Computed values

| compound | space group | case | theory | remark | result | measured |
|---|---|---|---|---|---|---|
| Au4Sn2Bi3 | C2/m | (010) surface, 4.2 Å film | PBEsol | - | work function 4.4 eV | - |
| tetragonal HfCoSi | #139 | (100) surface, t_film = 5.5 Å | HSE06 | doubtful: it includes the strain energy of another functional's geometry | surface energy 2.7 J/m² | - |
| tetragonal RhNi4Cu4 | #139 | - | HSE06 | doubtful: the run may have ended in a false, metastable or unconverged electronic or spin state | density of states within about 0.2 eV of the Fermi level 0.314 states/eV per atom; spin polarisation near the Fermi level -14.53 %; largest spin moment on one atom 0.893 μB | - |
| rhombohedral Bi2SbTe | #166 | - | LDA | doubtful: it relaxed to a cell whose proportions differ from the given one's by over 8% | volume 31 Å³ per atom | - |
| rhombohedral CaCuZnAl | #160 | neutral vacancy on the Cu sublattice, 32-atom simulation cell, with respect to the elemental phases | HSE06 | doubtful: it includes the strain energy of another functional's geometry | formation energy 0.9 eV | - |
| tetragonal La2TiIr4P3 | #115 | neutral La-on-Ir antisite (site 3 of 3), 30-atom simulation cell, with respect to the elemental phases | SG4 | doubtful: it includes the strain energy of another functional's geometry | formation energy 4.4 eV | - |
| monoclinic ordered GaTe0.25Se0.5S0.25 | #6 | - | r²SCAN+D3(BJ) | - | mean electron effective mass 0.25 electron masses | - |
| cubic VFeCoGa | #216 | neutral vacancy on the Ga sublattice, 32-atom simulation cell, with respect to the elemental phases | r²SCAN+rVV10 | doubtful | formation energy 2.9 eV | - |
| orthorhombic MnCr2WO8 | #65 | neutral vacancy on the O sublattice (next to 1 Cr, 1 Mn and 1 W), cell size N_atoms = 24 | r2SCAN | not the ground state | mean outward shift of the defect site's first shell of neighbours 0.231 Å; largest shift of a host atom 0.352 Å | - |
| monoclinic Cu5Ge | #12 | (100) surface, t_film = 11.4 Å | r2SCAN | - | density of states within about 0.2 eV of the Fermi level 0.298 states/eV per atom | - |
| full-Heusler VRu2Ga | - | (110) surface, t_film = 6.3 Å | optB88-vdW | - | work function 4.9 eV | - |
| pyrite-type GeN2 | #205 | - | N12 | - | volume 8 Å³ per atom | - |
| monoclinic TeSe2 | #5 | nanosheet, thickness 1 layer | SCAN+rVV10 | doubtful: it relaxed to a cell whose proportions differ from the given one's by over 8% | ionization potential 5.6 eV | - |
| trigonal CoPt2Ni3 | #164 | - | PBEsol | - | density of states within about 0.2 eV of the Fermi level 1.350 states/eV per atom; spin polarisation near the Fermi level -72.31 %; shear modulus (Hill average) 115.2 GPa; Young's modulus (Hill average) 298.4 GPa; elastic constant C11 435.4 GPa; elastic constant C12 173.1 GPa | - |
| tetragonal Ni8Sb | #139 | - | HSE06 | - | calculated band gap 0.0 eV | - |
| V5Si3 | I4/mcm | - | HSEsol | - | calculated band gap 0.0 eV | band gap 0 eV (metallic, no gap) |